First-principles data

Compound & Theory & Remark & top zone-centre optical mode [1/cm] \\
\hline
wurtzite MgSe & GGA-PBEsol & without LO-TO splitting & 289 \\